DFT results

breathing pyrochlore LiInCr4O8 | r2SCAN+U (remark: the magnetic order is undecided) | net magnetic moment μ: 0.00 μB per atom
ScSbO4 (space group No. 119) | DFT (r2SCAN) | net magnetic moment μ: 0.00 μB per atom
Nb3PS3 (space group P63/m) | DFT (r2SCAN) | net magnetic moment μ: 0.00 μB per atom
NiCrO3 (space group R32) | r2SCAN+rVV10 | net magnetic moment μ: 0.80 μB per atom